Computed values

r2SCAN run on H2KN2 (C2/m) finished: density ρ = 1.44 g cm⁻³, energy relative to competing phases = 10 meV atom⁻¹, cohesion energy = 3.35 eV per atom
PBE run on NNa3O3 (Amm2) finished: density ρ = 2.12 g cm⁻³, energy relative to competing phases = 52 meV atom⁻¹, cohesion energy = 3.53 eV per atom; vs measured: NNa3O3 (anti-perovskite type, Pm-3m): density = 2.2 g/cm³ (measured density)
r2SCAN run on F7KSc2 (I4/mmm) finished: density ρ = 3.37 g cm⁻³, cohesion energy = 5.49 eV per atom
r2SCAN run on Br3RbSr (R3c) finished: density ρ = 3.40 g cm⁻³, energy relative to competing phases = 23 meV atom⁻¹, cohesion energy = 3.55 eV per atom